DFT results

* protolytic equilibrium [Ag(C3H3O4)(H2O)2] ⇌ [Ag(C3H2O4)(H2O)2]⁻ + H⁺ in aqueous medium, ligand, in any protonation state: malonate: LC-ωPBE-D3(BJ)/SMD//B3LYP-D4 with no outer waters and a literature proton hydration energy (remark: the same calculation in ωB97M-V/SMD missed its lab check; the method's mean absolute error on like measurements is 4.1 log units) pKa at 25 °C 10.3